DFT results

compound	space group	case	method	remark	result
SiO<sub>2</sub>/Si<sub>0.75</sub>Ge<sub>0.25</sub>(001) strained to Si	-	Ge atom (bonded to 3 Si at 2.42 to 2.71 Å and 1 Ge at 2.44 Å; 3.5 Å from the defect's centre; 6.5 Å into the Si0.75Ge0.25 from the other interface) at a Si vacancy (charge -2; 8.9 Å into the Si0.75Ge0.25 from the interface) in a stack	r²SCAN ΔSCF on HSE06 geometries	atoms' shifts narrowly missed their lab check; one small model of the interface; the alloy is an ordered stand-in	shift in the germanium 2p core-electron binding energy from its mean inside the pristine Si<sub>0.75</sub>Ge<sub>0.25</sub> -0.95 eV
zinc-blende Si<sub>0.5</sub>Ge<sub>0.5</sub>	F-43m, #216	complex formed by an O interstitial defect and a Ga-for-Si substitution, an ordered alloy, charge -1, atom: Ge with 1 O at 1.82 Å, 2 Si at 2.36 to 2.37 Å and 1 Ga at 2.39 Å, 1.8 Å from the defect	HSE06 ΔSCF on r²SCAN geometries	such values missed their lab check; one k-point can split like atoms by about 0.3 eV; it made Ge-O's shifts about four times too small	Ge 2p core-level binding energy shift from the defect-free crystal -0.29 eV
monoclinic zirconium(IV) oxide	P2<sub>1</sub>/c, #14	complex formed by a Hf-for-Zr substitution and a Ge-for-Zr substitution, charge -2, atom: Ge with 3 O at 1.94 to 2.03 Å, part of the defect	PBEsol ΔSCF on r²SCAN geometries	such values missed their lab check	Ge 2p XPS chemical shift vs. Ge on the Zr site (q = 0) -1.98 eV
wurtzite AlN	P63mc	Ge on Al's site next to S on N's site, charge 0, atom: Ge with 3 N at 2.00 Å, 2 Al at 2.47 to 2.48 Å and 1 S at 2.49 Å, part of the defect	r²SCAN ΔSCF	such values missed their lab check	Ge 2p XPS chemical shift vs. Ge on the Al site (q = +1) -2.19 eV; initial-state contribution to the Ge 2p core-level shift relative to substitutional Ge on the Al site in charge state +1 -1.85 eV; final-state contribution to the Ge 2p core-level shift relative to Ge on the Al site in charge state +1 -0.34 eV
hexagonal La2O3	P-3m1	Ge on La's site next to Ge on La's site, charge 0, atom: Ge with 4 O at 1.76 to 1.82 Å, part of the defect	r²SCAN ΔSCF	such values missed their lab check	Ge 2p XPS chemical shift vs. Ge on the La site (q = +1) -0.20 eV; initial-state contribution to the Ge 2p core-level shift relative to substitutional Ge on the La site in charge state +1 -0.15 eV; final-state contribution to the Ge 2p core-level shift relative to Ge on the La site in charge state +1 -0.05 eV
gallium mononitride (GaN)	-	complex formed by a Ge-for-Ga substitution and an As-for-N substitution, charge +1, atom: Ge with 3 N at 1.88 Å and 1 As at 2.24 Å, part of the defect	PBEsol ΔSCF on r²SCAN geometries	such values missed their lab check	Ge 2p XPS chemical shift vs. Ge on the Ga site (q = +1) -0.35 eV
GeO2 on Ge(001)	-	Ge atom (bonded to 4 O at 1.72 to 1.89 Å; 2.3 Å from the defect's centre; 2.2 Å into the amorphous GeO2 from the interface) at interstitial H (charge +1; 0.1 Å into the amorphous GeO2 from the interface) in a stack	HSE06 ΔSCF	atoms' shifts narrowly missed their lab check; one small model of the interface; includes this model's interface dipole	Ge 2p CLS vs. the average BE inside defect-free Ge 3.12 eV
germanium (Ge)	-	complex formed by a monovacancy and N at a substitutional site, at the measured lattice, charge -1, atom: Ge with 1 N at 1.95 Å and 3 Ge at 2.47 to 2.53 Å, 2.0 Å from the defect	HSE06 ΔSCF on r²SCAN geometries	such values missed their lab check; the ground state's spin is unsure; one k-point can split like atoms by about 0.3 eV	Ge 2p core-level binding energy shift from the defect-free crystal 0.29 eV
SiO<sub>2</sub> on (001) germanium	-	Ge atom (bonded to 1 P at 2.40 Å and 3 Ge at 2.45 to 2.48 Å; bonded to the added P; 2.0 Å into the Ge from the interface) at a Ge dangling bond (backed by two Ge and one O) with P in place of the Ge (charge 0; 0.6 Å into the Ge from the interface) in a stack	HSE06 ΔSCF	atoms' shifts narrowly missed their lab check; one small model of the interface	Ge 2p CLS vs. the average BE inside defect-free Ge 0.00 eV
rutile GeO2	P42/mnm	Ga on Ge's site next to a vacancy of O, charge -1, atom: Ge with 5 O at 1.91 to 1.95 Å, 1.8 Å from the defect	PBEsol ΔSCF on r²SCAN geometries	such values missed their lab check	Ge 2p core-level binding energy shift from the defect-free crystal -0.99 eV